Task: estimate the r2SCAN result for ScPd2CuAu6 (space group Cmmm).
Answer: bulk modulus 150 GPa

Task: estimate the r2SCAN result for Cs4Cu4Se5 (space group C2/m) (no spin).
Answer: formation energy -0.76 eV per atom

Task: estimate the r2SCAN result for PbLa2CuO6 (space group P21/c).
Answer: net magnetic moment 0.10 μB per atom

Task: estimate the PBE result for HoHg2 (space group P6/mmm).
Answer: shear modulus 28.7 GPa and Young's modulus 75 GPa

Q: What does r2SCAN give for pyrochlore PbReO3?
A: The centre of the filled O p states is -5.40 eV.

Task: estimate the r2SCAN result for Sm2Zn6As7 (space group P3m1).
Answer: formation energy -0.60 eV per atom

Q: What does r2SCAN give for W2Pt6In2P (space group P4/mmm)?
A: The bulk modulus is 211 GPa.

Task: estimate the PBE result for YPt4Si2 (space group P42/mnm).
Answer: density 13.12 g/cm³, cohesive energy 6.01 eV/atom and states at Fermi level 0.49 per eV per atom

Q: What does HSE06 give for Bi2Ge2Te5 (space group P3m1)?
A: The theoretical band gap is 0.61 eV.

Task: estimate the PBE0 result for Yb3ZrF10 (space group Cmcm).
Answer: volume 13.2 Å³ per atom

Q: What does HSE06 give for Mg2ZnN2 (space group Pnnm)?
A: The theoretical band gap is 2.36 eV.

Q: What does r2SCAN give for (H3O)BeAsO4 (space group P1)?
A: The volume is 9.5 Å³ per atom.

Task: estimate the r2SCAN result for Li2ZnO2 (space group P-3m1).
Answer: bulk modulus 123 GPa

Q: What does r2SCAN+rVV10 give for KNaCoO3 (space group P21)?
A: The largest atomic moment is 2.78 μB, the magnetisation is 0.00 T and the lead of parallel spins over the best other order is -317 meV per magnetic atom.

Task: estimate the HSE06 result for SrCrSb (space group P4/nmm).
Answer: largest atomic moment 4.10 μB and magnetisation 0.00 T

Task: estimate the r2SCAN result for Sr2ScIrO6 double perovskite.
Answer: largest atomic moment 0.84 μB, magnetisation 0.18 T, size of the spin polarisation at Fermi level 100 % and lead of parallel spins over the best other order 26 meV per magnetic atom